compound & symmetry & system & functional & result \\
\hline
LaZn3N3 & P63/mmc & - & hybrid DFT (HSE06) & calculated largest Eg near the Fermi energy 1.925 eV; calculated ε(lowest unoccupied) − ε(highest occupied) 1.925 eV \\
Pb2Sn3HgTe6 & P-1 & neutral Sn antisite on the Te site (Sn_Te) (next to 2 Hg, 1 Pb and 3 Sn), 36 atoms/cell & DFT (r2SCAN) & average outward displacement of the defect's nearest neighbors -0.043 Å; max. displacement of host atoms 0.270 Å \\
NbTi3O8 & Pmm2 & N substituting for O (site 2 of 6), 1 in 16 & DFT (r2SCAN) & DOS within ~0.4 eV of EF 0.266 states/eV per atom \\
fergusonite YNbO4 & C2/c & In substituting for Nb, 1 in 4 & optPBE-vdW & M_tot per cell 2 μ_B; maximum local spin moment 0.414 μ_B \\